Ag2TeBr6 (space group R-3) / r2SCAN+D4 / magnetization M: 0.0 μ_B/atom